First-principles data

ωB97M-V//ωB97X-D3(BJ) gives dissociative electron ionisation of an isolated GaS molecule into Ga⁺, neutral S and 2 outgoing electrons (remark: not checked against measurements) a minimum energy thermochemically required for the reaction at 0 K of 9.42 eV.
ωB97M-V//ωB97X-D3(BJ) gives dissociative electron attachment to gas-phase GeFCl yielding Cl⁻ and GeF (remark: not checked against measurements) a minimum energy thermochemically required for the reaction at 0 K of 0.64 eV.
B2GP-PLYP-D3(BJ)//ωB97X-D3(BJ) gives dissociative electron ionisation of an isolated SnClI3 molecule into SnI3⁺, atomic chlorine and 2 outgoing electrons (remark: not checked against measurements) a minimum energy thermochemically required for the reaction at 0 K of 10.96 eV.
PBE0-D3(BJ)//ωB97X-D3(BJ) gives the gas-phase dissociative ionization e⁻ + SiH2(NCO) → SiH2⁺ + NCO + 2 e⁻ (remark: not checked against measurements) a minimum energy thermochemically required for the reaction at 0 K of 13.12 eV.